r2SCAN meta-GGA run on η-AuSn₄ (No. 68) finished: average DOS within approximately ±0.2 eV of the Fermi level = 0.404 states/eV per atom